Calculated properties

r2SCAN predicts that a Zn atom (bonded to 4 O at 1.91 to 2.07 Å) in melt-quenched amorphous InGaZnO4 (quench rate 270 K/ps) (melt-quench model no. 6, without defects) (remark: such values missed their lab check; a learned potential made the glass) has a ⁶⁷Zn quadrupolar coupling constant C_Q of -14.8 MHz and an electric-field-gradient (EFG) asymmetry η of 0.78. LAK on r2SCAN geometries gives a Zn atom (bonded to 4 O; 2.53 Å from the defect) at interstitial H (charge -1; as a hydroxyl; nearest metals Zn at 2.4 Å, Zn at 2.5 Å, Zn at 2.6 Å, Zn at 2.6 Å and Zn at 2.7 Å) in amorphous ternary oxide containing indium and zinc in a mole ratio of 1 to 3 (remark: such values missed their lab check; a learned potential made the glass; it may ionize in a larger cell; metals trap two of the electrons, and in HSE06 such forms are almost never as stable as charge +1) a ⁶⁷Zn quadrupolar coupling constant C_Q of -16.6 MHz. LAK on r2SCAN geometries gives a Zn atom (bonded to 4 O; to 5 O without the defect; 2.29 Å from the defect) at an O vacancy holding two H (charge 0; as two H on metals; the missing O was bonded to 2 Ga and 2 Zn; nearest metals Zn at 1.8 Å, Ga at 2.0 Å, Ga at 2.1 Å, Zn at 2.3 Å and Ga at 3.3 Å) in amorphous ternary oxide containing gallium and zinc in a mole ratio of 5 to 1 (remark: such values missed their lab check; a learned potential made the glass) a ⁶⁷Zn quadrupolar coupling constant C_Q of -19.8 MHz. LAK on r2SCAN geometries predicts that a Zn atom (bonded to 4 O; 3.76 Å from the defect) at an O vacancy (charge 0; the missing O was bonded to 1 In, 1 Ga and 2 Zn; nearest metals Ga at 1.6 Å, Zn at 1.7 Å, In at 2.4 Å, Zn at 2.6 Å and Zn at 3.3 Å) in amorphous 1:1:4 indium-gallium-zinc oxide (remark: such values missed their lab check; a learned potential made the glass) has a ⁶⁷Zn quadrupolar coupling constant C_Q of -18.3 MHz. LAK on r2SCAN geometries predicts that a Zn atom (bonded to 4 O; 3.29 Å from the defect) at an O vacancy holding one H (charge +1; as H on metal; the missing O was bonded to 1 In, 1 Ga and 1 Zn; nearest metals Zn at 1.8 Å, Ga at 2.0 Å, In at 2.7 Å, Zn at 3.3 Å and Zn at 3.4 Å) in amorphous In-Ga-Zn oxide (In:Ga:Zn = 5:1:6) (remark: such values missed their lab check; a learned potential made the glass) has a ⁶⁷Zn quadrupolar coupling constant C_Q of 43.7 MHz. LAK on r2SCAN geometries predicts that a Zn atom (bonded to 4 O at 1.94 to 2.14 Å) in amorphous 3:2:1 indium-gallium-zinc oxide (melt-quench model no. 1, without defects) (remark: such values missed their lab check; a learned potential made the glass) has a ⁶⁷Zn quadrupolar coupling constant C_Q of 31.3 MHz. LAK on r2SCAN geometries predicts that a Zn atom (bonded to 4 O at 1.90 to 2.04 Å) in amorphous 2:1:3 indium-gallium-zinc oxide (melt-quench model no. 2, without defects) (remark: such values missed their lab check; a learned potential made the glass) has a ⁶⁷Zn quadrupolar coupling constant C_Q of -18.4 MHz. r2SCAN predicts that a Zn atom (bonded to 4 O; 3.64 Å from the defect) at interstitial H (charge -1; as a hydroxyl; nearest metals Zn at 2.3 Å, In at 2.5 Å, In at 2.8 Å, Zn at 2.8 Å and Ga at 3.1 Å) in amorphous 1:1:2 indium-gallium-zinc oxide (remark: such values missed their lab check; a learned potential made the glass; it may ionize in a larger cell; metals trap two of the electrons, and in HSE06 such forms are almost never as stable as charge +1; includes a lasting rearrangement of the glass) has a ⁶⁷Zn quadrupolar coupling constant C_Q of 13.2 MHz and an electric-field-gradient (EFG) asymmetry η of 0.42. HSE06 on r2SCAN geometries predicts that a Zn atom (bonded to 4 O; 3.04 Å from the defect) at interstitial H (charge +1; as a hydroxyl; nearest metals In at 2.6 Å, In at 2.7 Å, Zn at 2.7 Å, Zn at 2.8 Å and Zn at 3.0 Å) in amorphous In-Ga-Zn oxide (In:Ga:Zn = 2:1:2) (remark: such values missed their lab check; a learned potential made the glass) has a ⁶⁷Zn quadrupolar coupling constant C_Q of -22.8 MHz. LAK on r2SCAN geometries gives a Zn atom (bonded to 5 O at 1.94 to 2.41 Å) in amorphous ternary oxide containing indium and zinc in a mole ratio of 1 to 5 (melt-quench model no. 2, without defects) (remark: such values missed their lab check; a learned potential made the glass; the sign means little, as η is near 1) a ⁶⁷Zn quadrupolar coupling constant C_Q of 22.9 MHz. HSE06 on r2SCAN geometries gives a Zn atom (bonded to 4 O at 1.97 to 2.17 Å) in amorphous 1:3:6 indium-gallium-zinc oxide (melt-quench model no. 2, without defects) (remark: such values missed their lab check; a learned potential made the glass) a ⁶⁷Zn quadrupolar coupling constant C_Q of -26.1 MHz. HSE06 on r2SCAN geometries gives a Zn atom (bonded to 4 O at 1.95 to 2.01 Å) in amorphous Ga-Zn oxide (Ga:Zn = 1:5) (defect-free, quenched sample 2) (remark: such values missed their lab check; a learned potential made the glass) a ⁶⁷Zn quadrupolar coupling constant C_Q of 22.3 MHz.